Calculated properties

| Compound | Symmetry | Method | Calculated Eg^dir [eV] |
|---|---|---|---|
| HfNb2GeO8 | Cm | HSE06@PBE | 3.104 |